Calculated properties

Compound & System & Functional & Remark & Total electron-impact ionization cross section at 10 eV [Å²] & Total electron-impact ionization cross section at 12 eV [Å²] & Total electron-impact ionization cross section at 15 eV [Å²] & Total electron-impact ionization cross section at 20 eV [Å²] & Total electron-impact ionization cross section at 30 eV [Å²] & Total electron-impact ionization cross section at 50 eV [Å²] \\
\hline
gaseous SiH(NMe2) & name: (dimethylamido)hydridosilicon & binary-encounter-Bethe (BEB) theory on G0W0 levels//ωB97X-D3(BJ) & not checked against measurements & 0.432 & 1.25 & 2.64 & 5.49 & 9.37 & 12.2 \\
gaseous PMe2(iPr) & name: isopropyldimethylphosphine & binary-encounter-Bethe (BEB) theory on G0W0 levels//ωB97X-D3(BJ) & not checked against measurements & 0.372 & 1.05 & 3.02 & 7.61 & 14.0 & 18.8 \\
gaseous Ge(hmds)(OH) & name: (bis(trimethylsilyl)amido)(hydroxo)germanium & binary-encounter-Bethe (BEB) theory on Hartree-Fock orbitals with an ωB97M-V threshold & not checked against measurements & 0.234 & 0.990 & 3.47 & 10.5 & 20.4 & 28.5 \\
gaseous BMe3(NHMe2) & name: (dimethylamine)trimethylboron & binary-encounter-Bethe (BEB) theory on G0W0 levels//ωB97X-D3(BJ) & not checked against measurements & 0.0687 & 0.730 & 2.89 & 7.74 & 14.8 & 20.3 \\
gaseous SiCl2(OiPr) & name: dichloro(isopropoxo)silicon & binary-encounter-Bethe (BEB) theory on G0W0 levels//ωB97X-D3(BJ) & not checked against measurements & 0.128 & 0.395 & 2.33 & 6.86 & 13.4 & 18.7 \\
gaseous PMe2(tBu) & name: (tert-butyl)dimethylphosphine & binary-encounter-Bethe (BEB) theory on Hartree-Fock orbitals with an ωB97M-V threshold & not checked against measurements & 0.501 & 1.10 & 2.72 & 7.19 & 13.8 & 19.1 \\
gaseous BiF & name: bismuth monofluoride & binary-encounter-Bethe (BEB) theory on G0W0 levels//ωB97X-D3(BJ) & not checked against measurements & 0.371 & 0.904 & 1.70 & 2.98 & 4.61 & 5.73 \\
gaseous SbH2(vinyl) & name: dihydrido(vinyl)antimony & binary-encounter-Bethe (BEB) theory on G0W0 levels//ωB97X-D3(BJ) & not checked against measurements & 0.132 & 0.896 & 2.59 & 5.22 & 8.66 & 10.8 \\
gaseous ScCl2(NEtMe) & name: dichloro(ethylmethylamido)scandium & binary-encounter-Bethe (BEB) theory on G0W0 levels//ωB97X-D3(BJ) & not checked against measurements & 0.121 & 0.647 & 3.39 & 8.46 & 15.4 & 20.8 \\
gaseous PtF(acac) & name: (acetylacetonato)fluoroplatinum & binary-encounter-Bethe (BEB) theory on Hartree-Fock orbitals with an ωB97M-V threshold & not checked against measurements & 0.190 & 0.631 & 1.90 & 5.39 & 11.5 & 17.3 \\
gaseous MoCl5(py) & name: pentachloro(pyridine)molybdenum & binary-encounter-Bethe (BEB) theory on Hartree-Fock orbitals with an ωB97M-V threshold & not checked against measurements; its ionization threshold is unsure & 0.0908 & 0.511 & 3.49 & 10.2 & 20.0 & 28.3 \\
gaseous VH3 & name: vanadium trihydride & binary-encounter-Bethe (BEB) theory on G0W0 levels//ωB97X-D3(BJ) & not checked against measurements & 0.000333 & 0.355 & 1.46 & 2.93 & 4.56 & 5.58 \\